First-principles data

Nb2Ta2C5 (Cm, No. 8) was studied in mBEEF (remark: doubtful: it includes the strain energy of another functional's geometry), where its energy of mixing from Ta4C5 and Nb4C5 in the I4/m structure equals -0.042 meV/atom.